First-principles data

Au2HfAl in Fm-3m, cubic was studied in r²SCAN, where its number of 5d electrons per gold atom in filled states equals 9.5, its DOS-weighted average of E − EF over occupied Au 5d states equals -5.87 eV, its number of 5d electrons per hafnium atom in filled states equals 3.2, its DOS-weighted average of E − EF over occupied Hf 5d states equals -3.55 eV, its number of 3p electrons per aluminum atom in filled states equals 2.6 and its DOS-weighted average of E − EF over occupied Al 3p states equals -4.14 eV. Li6RuH8 in Fm-3m, cubic was studied in r²SCAN, where its average Bader volume of Li equals 3.4 Å^3, its average Bader volume of Ru equals 17.9 Å^3 and its average Bader volume of H equals 10.9 Å^3.